Simulation summary

| Formula | Space group | Theory | Volume [Å³ per atom] |
|---|---|---|---|
| Ba$_{3}$Pd$_{2}$Ga$_{9}$ | Immm, #71 | r²SCAN | 22.9 |
| TlIn$_{2}$NpBr$_{6}$ | R3, #146 | r2SCAN+U | 39.9 |
| SrNi$_{2}$Sn | P6$_{3}$/mmc, #194 | r²SCAN | 21.6 |
| YPtCuGe2 | I-4m2 | r²SCAN | 17.5 |
| PuO3 | Pm-3m | r²SCAN | 17.1 |
| Ba4Rh3ZrO12 | R-3m | r²SCAN | 14.0 |
| MgNiP | Pnma, #62 | r²SCAN | 13.4 |
| C$_{14}$H$_{14}$Cl$_{2}$CoN$_{4}$ | P2$_{1}$, #4 | r2SCAN+rVV10 | 10.3 |
| V2GeC | R3m | r²SCAN | 11.7 |
| TaNbW$_{2}$ | P4/mmm, #123 | r²SCAN | 16.8 |
| V4AuGaC2 | P-6m2 | r²SCAN | 12.1 |
| FeF2·2H2O | C2/m | r2SCAN+U+rVV10 | 8.5 |
| LaHfIr | P4/nmm, #129 | r²SCAN | 24.5 |
| Tm$_{8}$Rh$_{5}$C$_{12}$ | C2/m, #12 | r²SCAN | 13.9 |
| PtCu$_{6}$Zn | P4/mmm, #123 | r²SCAN | 12.2 |
| YAgP$_{2}$S$_{6}$ | P$\bar{3}$1c, #163 | r2SCAN+rVV10 | 22.4 |